Simulation summary

Within GFN1-xTB (tight binding), ordered Sn0.125Ge0.625Si0.25 [No. 160] is found to have a near-Fermi-level density of states (DOS, window half-width ≈ 0.2 eV) of 0.052 states/eV per atom.
Within GGA-PBEsol, copper(II) selenide [No. 186] is found to have a theoretical E_g of 0.00 eV.
Within GGA-PBE, aluminium vanadate [No. 113] (remark: doubtful: it includes the strain energy of another functional's geometry) is found to have a formation energy from the elements of -2.40 eV atom⁻¹.
Within GGA-PBEsol, CrNiF4 [No. 65] (remark: not the ground state) is found to have a total magnetic moment per atom of 0.85 μB/atom.
Within GGA-PBE, TaVN2 [Imm2] is found to have an incompressibility of 326 GPa.
hexagonal close-packed zirconium was studied in GGA-PBEsol, where its aggregate compressional wave velocity V_P equals 4.576 km/s, its transverse elastic wave velocity in the polycrystal equals 2.169 km/s and its Debye temperature from elastic constants equals 257.4 K. Measurements on Zr (P63/mmc) find a longitudinal speed of sound of 4.65 km/s (polycrystal, 293 K), a transverse speed of sound of 2.3 km/s and a Debye temperature of 291 K (α (hcp)).
Within GGA-PBEsol, ordered Ge1.5Si1.5N4 [No. 9] (biaxially strained by -0.5% in the (100) plane) is found to have a d_max from N to its first coordination shell of 1.859 Å and a strain along the (100) plane normal of 0.339 %.
Within GGA-PBE, ordered Si0.5Sn0.5 [No. 156] (biaxially strained by +3% in the (0001) plane) is found to have a near-Fermi-level density of states (DOS, window half-width ≈ 0.2 eV) of 0.133 states/eV per atom, a strain energy of 14.45 meV per atom and an average in-plane stress (tensile positive) of 2.753 GPa.